CaAg2Te2 (P-3m1) was studied in r2SCAN+rVV10, where its ab-plane effective electron mass equals 0.19 m_0 and its effective electron mass in the c direction equals 0.13 m_0.
Within r2SCAN+rVV10, SrAl2Cl8 (P2/c) is found to have an effective electron mass in the c direction of 0.43 m_0, an electron effective mass along b of 0.48 m_0 and a conduction-band effective mass along the bc-plane normal of 0.83 m_0.